Computed values

AlCuOSe (P4/nmm, tetragonal) / r²SCAN / Drude plasma energy ħΩ_p 2.00 eV / rms Fermi velocity ⟨v_F²⟩^(1/2) 2.93 ×10⁵ m/s / interconnect figure of merit ρλ 40.2 ×10⁻¹⁶ Ω m² / lowest free-carrier plasma energy 1.00 eV / ωp,max 2.34 eV / resistivity–mean free path product along the best axis 30.0 ×10⁻¹⁶ Ω m²
BaAu3In (Cmcm) / r²SCAN / reflectance at a wavelength of 450 nm 55 % / reflectance at a wavelength of 550 nm 70 % / reflectance at a wavelength of 633 nm 67 % / reflectance at a wavelength of 650 nm 66 %
hafnium iron silicide HfFeSi (Pnma, orthorhombic) / r²SCAN / hafnium site moment -0.09 μB / iron site moment 2.25 μB
Ac6CmO12 (R-3, rhombohedral) / r²SCAN / in-plane electron effective mass m*ab 3.5 m_e / effective mass of electrons along the crystallographic c axis 4.8 m_e
sodium calcium plutonium oxide Na2CaPuO4 (P2/m, monoclinic) / r²SCAN+U / formation energy -2.8 eV/atom
neodymium iridium germanide Nd2Ir3Ge5 (Ibam, orthorhombic) / r²SCAN / L* 71 / a* coordinate in CIELAB color space 1 / color parameter b* 0.00 / C*ab 1
KPb2YBr8 (P2/m) / r²SCAN+rVV10 shifted to the HSE06 gap / direct absorption onset at α = 1 μm⁻¹ 4.12 eV / calculated optical absorption onset relative to Eg 0.21 eV / direct absorption onset at α = 10 μm⁻¹ 4.36 eV / α at 589 nm (direct transitions only) 0.00 per μm / limiting efficiency of a 0.5-micrometre-thick solar cell based on the direct absorption spectrum 0.0 %
Ra4Ni3CoS8 (Amm2) / r²SCAN / average QTAIM charge of Ra 1.52 e / average QTAIM charge of Ni 0.74 e / average QTAIM charge of Co 0.88 e / average QTAIM charge of S -1.15 e
TiNb3 (Fm-3m) / r²SCAN / L* 77 / a* coordinate in CIELAB color space 3 / color parameter b* 0.00 / C*ab 3
CdIBr2 (P-1) / r²SCAN+rVV10 / average QTAIM charge of Cd 1.08 e / average QTAIM charge of I 0.01 e / average QTAIM charge of Br -0.54 e
gallium selenide GaSe2 (P1, triclinic) / r²SCAN+rVV10 / electron effective mass at 23° from [1−11] 0.57 m_e / electron effective mass at 21° from [110] 0.74 m_e / electron effective mass at 13° from [10−1] 1.5 m_e
C14H12N2O4Pb (P-1, triclinic) / r²SCAN + spin-orbit coupling / SOC-induced valence-band spin splitting 0.00 meV / linear spin-splitting coefficient for holes 0.00 eV Å / conduction-electron spin splitting 0.00 meV / conduction-band spin-splitting constant α 0.00 eV Å
potassium thallium plutonium bromide KTlPu2Br8 (P2/m, monoclinic) / HSE06 / calculated energy band gap 3.1 eV
CoNdB5O10 (P2_1/c, monoclinic) / r²SCAN+U / electron occupation of the 2p subshell per oxygen atom 4.9 / occupied O 2p band centre relative to the VBM -3.62 eV
TlPSeS2 (Immm, orthorhombic) / r²SCAN+rVV10 shifted to the HSE06 gap / n∞ 2.59 / high-frequency dielectric constant ε∞ 6.68 / refractive index n (λ = 589 nm) 2.83 / Δn(λ → ∞) 0.180 / birefringence (λ = 589 nm) 0.207 / direct absorption onset at α = 1 μm⁻¹ 2.37 eV
rubidium sodium cerium chloride RbNaCeCl6 (P-31c, trigonal) / r²SCAN+rVV10 / formation energy -2.3 eV/atom
bismuth tin sulfide Bi2Sn2S5 (P-3m1, trigonal) / r²SCAN+rVV10 / bulk modulus B0 41 GPa
niobium germanide Nb2Ge (I4/mcm, tetragonal) / r²SCAN / average QTAIM charge of Nb 0.63 e / average QTAIM charge of Ge -1.27 e
V2Pd (P4/nmm) / r²SCAN / stiffness matrix element C11 234 GPa / stiffness matrix element C12 133 GPa / stiffness matrix element C13 139 GPa / stiffness matrix element C33 216 GPa / stiffness matrix element C44 56.3 GPa / stiffness matrix element C66 71.7 GPa
YPt3Sn intermetallic (I4mm, tetragonal) / r²SCAN / reflectance at a wavelength of 450 nm 53 % / reflectance at a wavelength of 550 nm 55 % / reflectance at a wavelength of 633 nm 55 % / reflectance at a wavelength of 650 nm 55 %
La3NSe3 (Pnma, orthorhombic) / r²SCAN + spin-orbit coupling / SOC-induced valence-band spin splitting 0.00 meV / linear spin-splitting coefficient for holes 0.00 eV Å / conduction-electron spin splitting 0.00 meV / conduction-band spin-splitting constant α 0.00 eV Å
TaNbCSe2 (P3m1) / r²SCAN+rVV10 / electronic DOS at the Fermi energy 0.18 per eV per atom
YPd15Sn4 (P4/mmm) / r²SCAN / mean atomic volume 16 Å³ per atom
ZnCr(BO3)2 (R-3) / HSE06 / maximum absolute local magnetic moment on Cr (atomic-sphere integration) 1.76 μB
scandium gold aluminum silicide Sc3AuAl3Si2 (P-62m, hexagonal) / r²SCAN / position of the reflectivity dip 390 nm / R at the reflectance dip 45 %
potassium aluminum selenide K3AlSe3 (P2_1/c, monoclinic) / HSE06 / calculated energy band gap 3.5 eV
yttrium rhodium zinc boride Y2Rh4Zn2B (I4/mmm, tetragonal) / r²SCAN / mean atomic volume 16 Å³ per atom
CoNi5Rh4 intermetallic (C2/m, monoclinic) / r²SCAN / average QTAIM charge of Co 0.39 e / average QTAIM charge of Ni 0.13 e / average QTAIM charge of Rh -0.26 e
K2Er2PaS6 (C2/m) / r²SCAN+rVV10 / magnitude of the Pa spin magnetic moment with spin-orbit coupling, excluding 4f moments 0.88 μB / net non-4f spin moment including spin–orbit interaction 0.95 μB per formula unit
radium cobalt oxide Ra3CoO5 (I4/mcm, tetragonal) / r²SCAN+U / mean atomic volume 19 Å³ per atom
Zr2SiSb3 (P-4m2) / r²SCAN / average QTAIM atomic volume of Zr 15.1 Å³ / average QTAIM atomic volume of Si 20.1 Å³ / average QTAIM atomic volume of Sb 27.6 Å³
GdSr2SbO6 (P2_1/c, monoclinic) / r²SCAN / Gd quadrupolar coupling magnitude 82.3 MHz / highest zero-field quadrupole resonance frequency of the Gd nuclei 41.2 MHz / principal component of the electric field gradient at the antimony site 0.92 ×10²¹ V/m² / EFG asymmetry (Sb) 0.94 / Sb quadrupolar coupling magnitude 12.1 MHz / highest zero-field quadrupole resonance frequency of the Sb nuclei 3.24 MHz